Calculated properties

- calcium magnesium ruthenium oxide (Ca2MgRuO6) (P21/c), (010)-oriented surface, top layer O, then O: r2SCAN outer atoms move out from slab middle (O) -0.19 Å
- ordered Sb2Se2.625S0.375(-112) (P-1), top layer Se3S, then Sb8Se6: r²SCAN+rVV10 outer atoms move out from slab middle (Se) -0.09 Å, outer atoms move out from slab middle (S) -0.22 Å
- La-Pd-Ga compound LaPd2Ga3 (P6/mmm), (10-11)-oriented surface, top layer a half-occupied layer of Ga, then Pd: r2SCAN outer atoms move out from slab middle (Ga) -0.20 Å
- Ho-Al compound Ho3Al2 (P42/mnm), (101)-oriented surface, top layer Ho, then Al: r2SCAN outer atoms move out from slab middle (Ho) -0.10 Å
- vanadium(II) oxide (VO) (Pmmn), (010)-oriented surface, top layer VO, then VO: r²SCAN+U outer atoms move out from slab middle (O) -0.01 Å, outer atoms move out from slab middle (V) -0.04 Å
- Ba2NiF6 (I4/mmm), (103) surface, ending in half a plane of F over F and F: r²SCAN+U outer atoms move out from slab middle (F) -0.38 Å
- Ce-Pd-Tl compound CePdTl (P-62m), (10-10)-oriented surface, top layer a half-occupied layer of CePdTl, then Tl: r2SCAN outer atoms move out from slab middle (Ce) -0.28 Å, outer atoms move out from slab middle (Pd) -0.57 Å, outer atoms move out from slab middle (Tl) 0.00 Å
- Ti-Mo-Sn compound Ti2MoSn (P4/mmm), (001)-oriented surface, top layer a half-occupied layer of Sn, then Ti: r2SCAN outer atoms move out from slab middle (Sn) -0.09 Å